First-principles data

With PBEsol on r²SCAN geometries, we obtain for one impact of a neutral 8 eV He atom on clean (100)-oriented tungsten surface (incident along the normal, on a line that passes 0.53 Å from W at the top and 1.73 Å from W 1.5 Å below the top, slab at 0 K, at the moment of the greatest force on the projectile) (remark: not checked against measurements; one trajectory, not a mean) a potential energy V (zero for the slab at rest with the projectile far away) of 6.55 eV.